Computed values

crystal, space group, theory, lowest q = 0 optical phonon frequency ν_opt (minus sign if imaginary) [1/cm], Tr(κL)/3 at 300 K [W/m·K], lattice thermal conductivity (κxx + κyy + κzz)/3 at 300 K with one isotope per element [W/m·K]
orthorhombic AsGa3PSb, C222, PET-OMat-S (machine-learned potential), 60.93, 15.37, 15.60